| crystal | symmetry | case | method | remark | surface energy [J/m2] |
|---|---|---|---|---|---|
| SnLaCa₂N | P4/mmm | (110) slab | r²SCAN | - | 0.94 |
| In₂Cu₂Te₃S | C2 | (101) slab | r2SCAN+rVV10 | - | 0.51 |
| tialite (TiAl₂O₅) | - | (011) slab | r²SCAN | - | 0.98 |
| WYC₂ | Pnma | (102) slab | GGA-PBEsol | - | 2.04 |
| Ni₃Mg₂Si Laves phase | - | (0001) slab, spin-restricted | r²SCAN | - | 1.94 |
| In₃Se₂S₂ | C2/m | (401̄) slab | r²SCAN | - | 0.21 |
| Mn3FeS6 | R-3 | (0001) surface | r2SCAN+rVV10 | - | 0.60 |
| Ga₃Ni₂Sr₃ | C2/m | (100) slab, spin-restricted | r²SCAN | - | 0.61 |
| Cu3TaTe4 | P-43m | (100) surface | r2SCAN+rVV10 | may be polar | 0.68 |
| Al₂Hf | Fd3̄m | (100) slab | r²SCAN | - | 1.85 |
| Ta3Nb2Ru | Imma | (001) surface | r²SCAN | - | 2.61 |
| CuSrBaSi | R3m | (011̄8) slab | r²SCAN | - | 0.54 |
| BeSiAsP | I2₁2₁2₁ | (011) slab | r2SCAN+rVV10 | - | 1.31 |
| Al₂Cu₉Y₃ | Immm | (012) slab | r²SCAN | perhaps lowered by a distortion | 1.42 |
| In₂Au₄Na | I4/mmm | (103) slab | r²SCAN | - | 0.49 |
| Ba8La15ScO32 | R-3m | (10-11) surface | r²SCAN | - | 0.71 |
| Y₃SiN₂ | P6₃/mmc | (101̄0) slab | LDA | - | 1.20 |
| Sc₃Si | P4₂/n | (201) slab | r²SCAN | - | 1.40 |
| AlInZnS₄ | P2₁/m | (001) slab | r2SCAN+rVV10 | - | 0.14 |
| Ga₁₅Mg₂Ca₂ | R3̄m | (0001) slab, alternative termination | r²SCAN | - | 0.55 |
| Sn₂Cd₂SbP₃ | C2 | (310) slab | r2SCAN+rVV10 | - | 0.76 |
| Sn₄RhSr | Cmcm | (130) slab | RPBE | - | 0.42 |
| HgMgNd | P6̄2m | (0001) slab | r²SCAN | - | 0.98 |
| GaCo₅Fe₂ | Pbam | (031) slab | r²SCAN | - | 2.26 |
| Mo₂Ta | I4/mmm | (102) slab | r2SCAN+rVV10 | - | 3.69 |
| AgSi15B8P8 | C2 | (221) surface | r²SCAN | - | 1.56 |
| AuCa₃₅N₁₂Te₁₈ | P1 | (21̄0) slab | r2SCAN+rVV10 | - | 0.72 |
| Ni₂O₃ | R3̄c | (0001) slab | r²SCAN | - | 0.90 |
| Na₁₆Rb₈Sb₇AsSe₃₂ | I4̄2m | (101) slab | r²SCAN | - | 0.26 |
| antiperovskite La3InO | Pm-3m | (111) surface | r2SCAN+rVV10 | - | 1.18 |
| Sr₈Ba₇RbO₁₆ | C2/m | (101̄4) slab | r²SCAN | - | 0.47 |
| SiBr₂Cl₂ | C2/c | (311̄) slab | r2SCAN+rVV10 | - | 0.09 |